PBEsol+DMFT predicts that a (0001) slab of hexagonal Pt<sub>3</sub>Mn (P6<sub>3</sub>/mmc) (11.2 Å thick layer) has a largest screened d-shell local moment in the paramagnetic phase of 4.088 μ_B and a largest instantaneous d-shell moment m<sub>inst</sub> of 4.169 μ_B.
PBEsol+DMFT predicts that Ti3CrTe8 (R-3m) has a largest screened d-shell local moment in the paramagnetic phase of 3.374 μ_B and a largest instantaneous d-shell moment m<sub>inst</sub> of 3.598 μ_B.
PBEsol+DMFT gives Ga<sub>Pt</sub> (site 2 of 2) in tetragonal NiPdPt<sub>2</sub>Fe<sub>6</sub> (P4mm) (25% Ga doping) a largest screened d-shell local moment in the paramagnetic phase of 2.607 μ_B and a largest instantaneous d-shell moment m<sub>inst</sub> of 2.799 μ_B.
PBEsol+DMFT gives hexagonal CrNbP (P-62m) a largest screened d-shell local moment in the paramagnetic phase of 0.416 μ_B, a largest instantaneous d-shell moment m<sub>inst</sub> of 1.970 μ_B and an effective mass enhancement of 1.352.
PBEsol+DMFT predicts that As<sub>Cu</sub> in rhombohedral CuLaO<sub>3</sub> (R-3c) (25% As doping) has a largest screened d-shell local moment in the paramagnetic phase of 0.535 μ_B and a largest instantaneous d-shell moment m<sub>inst</sub> of 0.974 μ_B.
PBEsol+DMFT gives Cl substituting for C in Ti2AlC MAX phase (P63/mmc) (1 in 8) a largest screened d-shell local moment in the paramagnetic phase of 0.129 μ_B and a largest instantaneous d-shell moment m<sub>inst</sub> of 1.605 μ_B.
PBEsol+DMFT gives Mg<sub>Mn</sub> (site 2 of 4) in cubic Mn<sub>13</sub>Si<sub>3</sub> (Pm-3m) (1-in-26 replacement) (remark: doubtful: the result may owe much to the strain of another method's geometry) a largest screened d-shell local moment in the paramagnetic phase of 2.917 μ_B and a largest instantaneous d-shell moment m<sub>inst</sub> of 3.239 μ_B.
PBEsol+DMFT predicts that monoclinic RuCaSr<sub>2</sub>O<sub>6</sub> (P2<sub>1</sub>/c) has a largest screened d-shell local moment in the paramagnetic phase of 1.395 μ_B and a largest instantaneous d-shell moment m<sub>inst</sub> of 2.083 μ_B.